Simulation summary

Ba4P2O (I4/mmm) / r2SCAN+rVV10 / average QTAIM charge of Ba 1.34 e / average QTAIM charge of P -1.95 e / average QTAIM charge of O -1.47 e